When TlV5S8 in Cm is calculated with r2SCAN, the vibrational Helmholtz energy A_vib at 50 K is 42 meV per atom, the vibrational Helmholtz energy A_vib at 100 K is 39 meV per atom, the vibrational Helmholtz energy A_vib at 200 K is 24 meV per atom, the vibrational Helmholtz energy A_vib at 298 K is 0.0 meV per atom, the vibrational Helmholtz energy A_vib at 600 K is -115 meV per atom and the vibrational Helmholtz energy A_vib at 1000 K is -326 meV per atom.
We ran r2SCAN on Mg3WN4 in Pmn21 (remark: signs depend on the cell's orientation) and found that its SHG coefficient d31 is 3.49 pm/V, its SHG coefficient d32 is 3.29 pm/V and its SHG coefficient d33 is -0.97 pm/V.
We ran HSE06 on Ge 3d5/2 in ordered Ge0.25Si0.75O2 in P3221 and found that its binding energy EB (E_VBM = 0) is 28.59 eV.
We ran r²SCAN+U on K2MnNb6Cl18 in R-3 and found that its u_rms of Cl along c at 298 K is 0.118 Å and its u_rms of Cl perpendicular to c at 298 K is 0.118 Å.
We ran r2SCAN on B2 MgAu in Pm-3m and found that its rms Fermi velocity is 1.43 ×10⁶ m/s, its electron–phonon coupling-weighted log-average phonon energy ħω_log is 8.1 meV, its ħω̄_2 is 14 meV, its λ⟨(ħω)²⟩ is 73 meV², its phonon energy ħω where cumulative λ(ω) reaches λ/2 is 6.9 meV and its maximum phonon energy is 34 meV.
We ran r²SCAN+rVV10 on CuGaTeSe in Cc (at a temperature of 300 K) and found that its percentage ratio of third-order to harmonic forces under classical thermal sampling is 21, its percentage contribution of four-phonon processes to the scattering of heat-carrying phonons is 13 and its wave-like tunneling share of κL in percent is 1.
When Ba2Ti6O13 in C2/m is calculated with r²SCAN+U, the dω/dP of the highest-frequency phonon is 7.4 cm-1/GPa, the mode Grüneisen parameter of the highest-frequency phonon is 1.16, the minimum mode Grüneisen parameter for frequencies at or above 50 cm-1 is 0.33 and the bulk modulus (K) is 132 GPa.
When CaMg2ZnF8 in Cmmm (at a temperature of 300 K) is calculated with r2SCAN, the lattice thermal conductivity along the a axis within a single 100 nm grain is 5.3 W m⁻¹ K⁻¹, the intragrain lattice thermal conductivity along b for a grain size of 100 nm is 4.0 W m⁻¹ K⁻¹ and the lattice thermal conductivity along the c axis within a single 100 nm grain is 6.2 W m⁻¹ K⁻¹.
When Al2MoO6 in P42/mnm is calculated with r2SCAN, the high-frequency dielectric constant is 5.24, the vibrational part of the static dielectric constant is 19.9, the n is 2.29, the Δn is 0.140, the reflectivity below the band gap is 0.154 and the electronic part of the polarisability (αel) is 12.1 Å³ per formula unit.
We ran r²SCAN + SOC on MgMo3S4 in P-1 (remark: The undoped crystal's own electrons and holes change the coefficient by 10 μV/K or more up to 10¹⁸ per cm³ at 900 K, and the second set's often at heavier doping and lower temperature too. Those values hang on the gap, and on giving electrons and holes the same relaxation time. r2SCAN usually makes a gap too narrow. HSE06 gives these bands a gap of 1.89 eV) and found that its undoped electrical conductivity over relaxation time at 900 K is 0.0038 ×10¹⁸ per Ω m s.
We ran r2SCAN on Y2P4O13 in C2221 (at 300 K) and found that its frequency below which phonons contribute 50% of κL is 50 cm-1 and its frequency below which phonons contribute 90% of κL is 190 cm-1.
We ran r2SCAN on Hg4OF6 in P63mc and found that its total-energy difference E(nonpolar reference) − E(polar) is 135 meV per atom.